Simulation summary

The (110) surface of B2 IrAl in Pm-3m was studied in r2SCAN, where its work function equals 5.1 eV.

The (0001) face of trigonal AlZrTe2 in P-3m1 was studied in r2SCAN, where its work function equals 4.3 eV.

Within r2SCAN+rVV10, the (001) face of tetragonal RbPdGa4Ge2 in P4/mmm is found to have a work function of 2.2 eV.

Within r2SCAN, the (111) face of orthorhombic Zr5Pt2In4 in Pbam is found to have a work function of 3.7 eV.

The (001) face of monoclinic ordered TaCoGe0.5Si0.5 in P2_1/m (without spin polarization) was studied in r2SCAN, where its work function equals 4.5 eV.

The (0001) surface of NiIr3Pt3Au3 in R-3m was studied in r2SCAN, where its work function equals 5.3 eV.

Within r2SCAN, the (100) surface of PtSbAs in Pnma is found to have a work function of 4.8 eV.

Within r2SCAN, the (010) face of monoclinic Co2PtGe4As2 in P2_1/c is found to have a work function of 4.6 eV.

The (210) face of A15 V3Ni was studied in r2SCAN, where its work function equals 4.2 eV.

Within r2SCAN, the (100) face of monoclinic Ac4Mg7Ge6 in C2/m is found to have a work function of 2.7 eV.

The (12-32) face of trigonal LiNi2Ge2 in P-3m1 (without spin polarization) was studied in r2SCAN, where its work function equals 4.1 eV.

In experiments on Hg (solid), the work function is 4.49 eV (bulk, stated for liquid or solid). The (111) face of cubic Hg in Fm-3m was studied in r2SCAN+rVV10, where its work function equals 4.6 eV.

The (001) surface of CsC5 in C2/m was studied in r2SCAN+rVV10, where its work function equals 2.3 eV.

Within PBEsol, the (110) face of purple plague (AuAl2) in Fm-3m is found to have a work function of 4.6 eV.

The (111) face of orthorhombic ZrIr in Pmma was studied in r2SCAN, where its work function equals 4.0 eV.

The (105) face of MoB-type WB was studied in PBEsol, where its work function equals 5.0 eV.

The (110) face of orthorhombic TbRu2P in Pnma was studied in r2SCAN, where its work function equals 3.9 eV.

The (130) surface of Sc2Zr7N10 in Cmcm was studied in r2SCAN, where its work function equals 2.3 eV.

The (201) surface of Pr3Sm2Ge3 in P4/m was studied in r2SCAN, where its work function equals 2.8 eV.

The (20-21) face of hexagonal HfNi3 in P6_3/mmc (without spin polarization) was studied in r2SCAN, where its work function equals 4.5 eV.

The (101) surface of Pt4Al in I4/m was studied in r2SCAN, where its work function equals 5.0 eV.

The (111) surface of Th2InSb in Fm-3m was studied in r2SCAN+rVV10, where its work function equals 3.8 eV.

The (001) face of tetragonal Zr3Ge2As in I-4m2 was studied in r2SCAN, where its work function equals 4.3 eV.

The (111) face of orthorhombic LaGaN in Cmcm was studied in r2SCAN+rVV10, where its work function equals 2.9 eV.

The (20-25) face of rhombohedral Zr15Ag2Hg2Sb in R-3m was studied in r2SCAN+rVV10, where its work function equals 4.1 eV.

The (221) face of orthorhombic SmCo2RuB2 in Cmmm was studied in r2SCAN, where its work function equals 3.6 eV.

Within r2SCAN, the (0001) surface of Sc2ZrTlP2Se2 in R-3m is found to have a work function of 3.2 eV.

Within r2SCAN, the (11-20) face of hexagonal Zr5Si3C in P6_3/mcm is found to have a work function of 4.4 eV.

The (010) face of orthorhombic Sc2Fe2RuAl in Cmcm was studied in r2SCAN, where its work function equals 3.6 eV.

The (210) surface of Mo2RuB2 in P4/mbm was studied in r2SCAN, where its work function equals 4.7 eV.

Within r2SCAN, the (101) surface of Pt2Zn in I4/mmm is found to have a work function of 4.9 eV.

The (011) face of MnP-type CoAs was studied in r2SCAN, where its work function equals 5.0 eV.